Calculated properties

Crystal & Space group & Theory & Longitudinal speed of sound in a polycrystal [km/s] & Transverse speed of sound in a polycrystal [km/s] & Elastic Debye temperature [K] & experiment \\
\hline
2H-AsGa & - & PBEsol & 4.889 & 2.842 & 331.7 & AsGa (F-43m): longitudinal speed of sound 5.24 km/s, transverse speed of sound 3.35 km/s (300 K); AsGa (zincblende, F-43m): Debye temperature 344 K (300 K) \\
cubic CsGeBr3 & Pm-3m & MACE-MPA-0 (machine-learned potential) & 3.143 & 1.810 & 181.7 & - \\